DFT results

DFT-LDA run on Pd1 Se1 Te1 in C2/m, (001) surface, 11.5 Å film finished: vacuum work function = 5.5 eV
DFT (PBE) run on Cu1 S2 Zn1 in Pmc2_1, (010) surface, 13.0 Å film finished: surface energy per unit area = 0.4 J/m²
DFT (PBEsol) run on Lu2 Nb1 O8 V1 in I-4, neutral missing Lu atom (site 1 of 2), 24-atom cell finished: mean outward relaxation of the nearest neighbours around the defect = 0.130 Å, largest displacement of a host atom = 0.257 Å
DFT (PBE) run on 3C-SiC in F-43m, (110) surface, 6.2 Å film, hydrogen-capped finished: CBM depth below vacuum = 2.7 eV
DFT (PBEsol) run on C5 Hf2 Mo2 Nb2 in Cm, W at the Mo position (site 2 of 2), 25% W finished: lattice parameter a = 5.504 Å, b-axis lattice constant = 9.319 Å, unit-cell edge length c = 5.497 Å, avg. dopant–NN distance (5 neighbors) = 2.161 Å, volumetric strain based on volume per atom = -0.086 %
MACE-MPA-0 (machine-learned potential) run on A15 Nb3Au, Pt at the Au position, 1 in 8 finished: substitution energy = -1.4 eV
PBE+D3(BJ) run on NbSe2 in P63/mmc finished: ΔEf = -0.9 eV per atom
PET-OMAD-S (machine-learned potential) run on Mg2Cd2SeTe3 in Cm finished: modulus of rigidity (Hill average) = 12.16 GPa, Young's modulus (Voigt–Reuss–Hill average) = 33.02 GPa, Hill-averaged Poisson ratio = 0.357